{"compound": "4H-carborundum", "space_group": "P6_3mc", "system": "H at an interstitial site next to H at an interstitial site, 4H polytype, charge -1, spin 1/2, about C1 symmetry, nucleus: C with 4 Si at 1.86 to 1.90 Å and 1 H at 2.00 Å, 2.0 Å from the atom with the most spin", "method": "r²SCAN on HSE06 geometries", "remark": "this charge is never the stable one; in a test radical the isotropic part was over 25% off the all-electron value", "A_iso(¹³C) [MHz]": 26.9, "dipolar ¹³C hyperfine coupling constant T (A∥ = a_iso + 2T) [MHz]": 6.61}